Computed values

DFT-r2SCAN predicts that Ca2Ni3CuSi2 (space group P3m1) has a ΔE$_f$ of -0.50 eV/atom.
DFT-r2SCAN predicts that CoPdPt$_6$Si$_2$Ge$_2$ (space group Pm, #6) ((1,1) superlattice) (remark: doubtful: it includes the strain energy of another functional's geometry) has a ΔE$_f$ of -0.45 eV/atom.
SevenNet-l3i5 (machine-learned potential) predicts that Mg$_2$YLuAu$_4$Zn$_4$ (space group P2/m, #10) ((1,1) superlattice) has a ΔE$_f$ of -0.56 eV/atom.
DFT-PBEsol predicts that CaBiSbO$_4$ (space group C2/m, #12) ((2,2) superlattice) has a ΔE$_f$ of -1.84 eV/atom.
DFT (LDA) gives Zr$_2$Rh (space group I4/mmm, #139) (remark: doubtful: it includes the strain energy of another functional's geometry) a ΔE$_f$ of -0.55 eV/atom.
DFT-PBEsol gives Fe3Co2Ir2Cu (space group P4/mmm) (2 + 2 superlattice) a ΔE$_f$ of 0.06 eV/atom.
MACE-MPA-0 (machine-learned potential) predicts that Fe4MnCoPt4Ni2 (space group P4mm) (1 + 1 superlattice) has a ΔE$_f$ of -0.13 eV/atom.
DFT (LDA) gives Ti$_4$Co (space group I4/m, #87) (remark: doubtful: it includes the strain energy of another functional's geometry) a ΔE$_f$ of -0.17 eV/atom.
DFT (LDA) gives NiIn$_2$ (space group I4/mcm, #140) (remark: doubtful: it includes the strain energy of another functional's geometry) a ΔE$_f$ of -0.16 eV/atom.
SevenNet-0 (machine-learned potential) predicts that Ti$_{10}$VCr (space group P-62m, #189) ((1,1) superlattice) has a ΔE$_f$ of 0.02 eV/atom.
DFT-PBEsol gives Ba$_2$Cu$_3$ (space group R-3m, #166) a ΔE$_f$ of 0.09 eV/atom.
LAK gives TiPtPdAu (space group I-4m2, #119) (remark: doubtful: it includes the strain energy of another functional's geometry) a ΔE$_f$ of -0.57 eV/atom.